{"compound": "AlH(CH3O) adsorbed on Al-terminated D023-ZrAl3(110)", "method": "rev-vdW-DF2", "shortest Al–Zr bond length between adsorbate and surface [Å]": 2.80, "shortest Al(adsorbate)–Al(surface) bond length [Å]": 2.86, "shortest O–Al bond length between adsorbate and surface [Å]": 1.88, "adsorbate C–H bond length [Å]": 1.10, "adsorbate Al–O bond length [Å]": 1.86, "adsorbate C–O bond length [Å]": 1.44}